## tetragonal BaTiO3, Ga_{Ba}
DD-RSH-CAM results
remark: the perfect host is probably unstable at 0 K; this method missed its lab check
most positive thermodynamically stable charge state: 1 e
minimum stable charge state: -1 e

## gas-phase dissociative electron attachment e⁻ + GeMeCl → GeCl⁻ + CH3
PBE0-D3(BJ)//ωB97X-D3(BJ) results
remark: not checked against measurements
thermodynamic threshold energy at 0 K: 1.33 eV

## gaseous HOBB(OH)2
ωB97M-V//ωB97X-D3(BJ) results
remark: not checked against measurements; a structure keeps a stray imaginary mode
adiabatic ionisation energy: 6.02 eV

## bare platinum(111), reaction MoO2Cl2 → MoO2Cl* + Cl* at a full inhibitor layer of bis(dimethylamino)dimethylsilane (bound by SiMe2(NMe2)2 → SiC6H17N2* + ½ H2; 1.2 per nm²), less one molecule per cell,, 1.67 nm² cell
r²SCAN+rVV10 results
TS bond length of the reacting Mo–Cl pair: 3.07 Å
TS bond length of the reacting Cl–Pt pair: 2.85 Å

## 4H-SiC [No. 186], Li_{C}, 4H polytype, quasi-cubic (k) C site, charge +3, Li relaxed off the site, like an interstitial beside a vacancy, no free-carrier scattering, averaged over directions
r²SCAN + T-matrix and Boltzmann transport results
remark: this method missed its lab check on dopants that give free carriers; the defect's scattering is probably a little low; rough, as it's largely extrapolated to long waves
lattice thermal conductivity at 300 K for a defect concentration of 1 × 10²¹ cm⁻³: 67.6 W m-1 K-1

## wurtzite AlN alloyed with Sc at 27.1% of the cation sites, stress-free, one quasi-random Al35Sc13N48 cell
r²SCAN+rVV10 results
mean Bader net atomic charge on aluminum: 2.49 e
mean Bader net atomic charge on scandium: 1.88 e
mean Bader net atomic charge on nitrogen: -2.33 e

## ferroelectric orthorhombic HfO2, Y_{Hf}, net spin 2 μB at charge +1 and 1 μB at charge 0
r2SCAN results
remark: the same atoms are lower as another defect; one charge would lose its carrier to a band; such values missed their lab check
1D effective phonon energy ħΩ, charge +1, +1/0 CCD: 20 meV
relaxation energy in charge state 0, from the equilibrium geometry of charge state +1: 0.78 eV
Huang–Rhys factor in charge state 0, starting from the geometry of charge state +1: 20
1D effective phonon energy ħΩ, charge 0, +1/0 CCD: 29 meV
FWHM at 0 K of the luminescence from electron capture by a centre of charge +1: 0.42 eV

## Al(CH3CH(CH2)CH3)2Cl adsorbed on Al-terminated Al3Ta(110)
detailed balance with unit sticking on r²SCAN+rVV10//rev-vdW-DF2 results
remark: the same calculation in rev-vdW-DF2 missed its lab check on binding energies; a pose with a barely broken bond is lower; some starts fell apart, so it may be short-lived
log10 of the thermal desorption rate constant k_des in s⁻¹ at 200 °C: -0.9
log10 of the thermal desorption rate constant k_des in s⁻¹ at 300 °C: 2.5
log10 of the thermal desorption rate constant k_des in s⁻¹ at 400 °C: 4.9